interstitial O in amorphous In-Ga oxide (In:Ga = 1:1), at a site where it rests at charge 0 as a peroxide ion, with O bonded to Ga at 1.90 Å, In at 2.18 Å, In at 2.53 Å, and O bonded to In at 2.13 Å, In at 2.43 Å by HISS (remark: a learned potential made the glass; not checked against measurements, and a related check on crystals missed; one site in one model) -> trap depth Ec − Et (0/2-) 1.47 eV
hydroxylated anatase TiO2(001), with 4.7 terminal OH per nm², C atom (bonded to H, 2 C and Hf; one of 5 alike) of intact adsorbed HfCp(NMe2)3, coverage 0.78 per nm² by HSE06 ΔSCF on r²SCAN+rVV10 geometries (remark: not checked against measurements; the real surface's full reconstruction is left out; at best metastable, as a reacted form is lower) -> C 1s binding energy shift relative to C bonded to H, 2 C and Hf in gas-phase HfCp(NMe2)3 0.31 eV
HfO2:Sc (Pca2₁, 6.25% cation-site substitution, 1.56% of O sites vacant for charge balance), (001) film, +3% biaxial strain, Hf30Sc2O63 SQS cell, homogeneous polarization switching via Pbcm with O crossing the cation planes by r²SCAN+rVV10 -> average anion displacement relative to the cations 0.753 angstrom, effective anion charge averaged over the switching path -2.11 e
ceria (CeO2) (space group Fm-3m), substitutional Cd on the Ce site by DD-RSH-CAM (remark: r2SCAN misplaces the host's 4f levels) -> trap level Et − Ev (+/0) 1.65 eV, trap depth Ec − Et (+/0) 3.49 eV, trap level Et − Ev (0/2-) 1.86 eV, trap depth Ec − Et (0/2-) 3.28 eV
α-cristobalite SiO2(101) surface with 2.4 OSi(CH3)3 and 2.4 OH groups per nm², O atom (in a molecule with no bond to the surface; bonded to H and O; donating an H bond to O; one of 2 alike) of intact adsorbed H2O2, adsorbate coverage of 0.61 per nm² by HSE06 ΔSCF on r²SCAN+rVV10 geometries (remark: not checked against measurements; one of several forms of this termination; at best metastable, as a reacted form is lower; less sure, as electrons probably drifted into a level that the hole pulls down) -> O 1s core-level shift (CLS) referenced to the O with H and O as bonded neighbors in isolated gas-phase H2O2 -2.35 eV
MgCp2 adsorbed on bare monoclinic HfO2(001), undissociated, 0.95 molecules/nm² by r²SCAN+rVV10 (remark: not checked against measurements; partly dissociated, with a bond stretched by over 18%; the surface is metastable, as it has a lower form; a bond of the surface opens) -> adsorption energy, defined as E(adsorbate/surface) − E(surface) − E(free adsorbate) -2.98 eV
Zn2SnO4 (P4122) with 12.5% of the Sn sites occupied by Si (1.5×10²¹ cm⁻³), neutral dopants in a periodic supercell, undoped r2SCAN lattice parameters, without SOC by LAK on r²SCAN geometries (remark: not checked against measurements) -> shift caused by doping in the lowest of the levels split from the top of the valence band 0.002 eV, Bloch spectral weight of the lowest level of the split VBM 74 %, doping shift ΔEv of the second-lowest-energy component of the split VB edge 0.135 eV, weight of the second-lowest split VBM level in the spectral function 21 %
tetragonal GeO2, substitutional Ag on the Ge site, spin magnetic moments of 2 and 1 μB in charge states -1 and -2, respectively by hybrid DFT (HSE06) -> mass-weighted lattice relaxation ΔQ between the -1 and -2 charge states 1.23 amu^½ Å, max. atomic displacement, -1/-2 0.13 angstrom
alpha-Al2O3, substitutional Bi on the Al site, charge +1, spin 1/2, about C3 symmetry, nucleus: O with 3 Al at 1.87 to 2.01 Å and 1 Bi at 2.22 Å, 2.22 Å from the atom with the most spin, mean of 3 alike by hybrid DFT (HSE06) -> p contribution to the site's PAW-sphere spin magnetisation 0.050 electrons
wurtzite AlN (space group P63mc), substitutional Co on the Al site, 0 charge state, spin-2, near-Cs symmetry by PBEsol on HSE06 geometries (remark: not a gapped ground state in this method) -> total spin population on the Al atoms 0.17 electrons, total spin population on the Co atoms 2.74 electrons, total spin population on the N atoms 1.10 electrons
interstitial H in amorphous In2O3 (in cells of 150 atoms), Fermi level at the conduction band minimum, against ½H2 by hybrid DFT (HSE06) (remark: a learned potential made the glass; not checked against measurements; some of its traps are shallow in r2SCAN, and may ionise in a larger cell) -> σ of the defect formation energy E^f over all sampled sites for q = -1 0.75 eV
bare p(2x2) Ge(100) slab with buckled Ge–Ge dimers, band of the antisymmetric deformation of CH3 bonded to C (mixed with the antisymmetric deformation of CH3 bonded to N; scissor of CH2 bonded to C and N; 9 modes per cell) at the reacting site after the step Hf(NEtMe)4 → Hf(NEtMe)3* + NEtMe*, computational cell 1.3 nm² in area by DFT-PBEsol (remark: not checked against measurements; another conformer than in r2SCAN+rVV10; the product may have lower forms; rough, from few k-points) -> sum of the two in-plane components of the infrared intensity per cell 370 km/mol
periclase (MgO), substitutional Mn on the Mg site, spin magnetic moments of 4 and 5 μB in charge states +1 and 0, respectively by DD-r²SCAN -> trap level Et − Ev (+/0) 3.38 eV, trap depth Ec − Et (+/0) 5.24 eV
polar orthorhombic (Pca21) Hf0.5Zr0.5O2 with Ca on 3.12% of the cation sites and W on 3.12% of the cation sites, stress-free, one quasi-random Hf15Zr15CaWO64 cell, lowest unconstrained path found for polarization reversal in 32 formula units by r²SCAN+rVV10 (remark: not checked against measurements) -> polarization reversal barrier 34.7 meV per formula unit
polar Pca2_1 Hf0.5Zr0.5O2(111) slab between the (0001) faces of two ruthenium electrodes shorted together, 6 cation planes thick, ordered alloy, hcp Ru strained to fit the film, abrupt single-domain model, polarization counted from cubic fluorite, with Mo in place of the metal of the electrode's first plane at its top interface by PBEsol on r²SCAN+rVV10 geometries (remark: not checked against measurements) -> average electron barrier of the two contacts, poled up minus poled down -0.07 eV, up-polarity energy with respect to down polarity 0.07 J m⁻²
gaseous W(CH3S)F5 by ωB97X-D3(BJ) -> total dipole moment 3.46 D